Computed values

tetragonal CdHg2Te3 in I4/mmm, #139 was studied in MACE-MPA-0 (machine-learned potential), where its formation enthalpy equals -0.13 eV atom⁻¹.

Within PBEsol, orthorhombic Cr2Hf3In3 in Immm, #71 (remark: not the ground state) is found to have a formation enthalpy of 0.05 eV atom⁻¹.